Crystal; Space group; System; Method; Average volume per atom [Å³/atom]
Sr4Au3Sb; I4/mmm; -2% biaxial strain in the (001) plane; HSE12s+SOC; 28.8